DFT results

Within r²SCAN, H_{i} in La2ThAl4 (Immm) is found to have a binding energy (BE) of one additional H atom of 0.98 eV, an excess volume of the cell with one added H atom over the pristine cell of 0.2 Å³ and a difference in total cell magnetic moment (with minus without one interstitial H atom) of -0.83 μB.
Interstitial H in Lu2MgNiCd (P4mm) was studied in r²SCAN, where its binding energy (BE) of one additional H atom equals 0.47 eV, its excess volume of the cell with one added H atom over the pristine cell equals 2.0 Å³ and its difference in total cell magnetic moment (with minus without one interstitial H atom) equals 0.00 μB.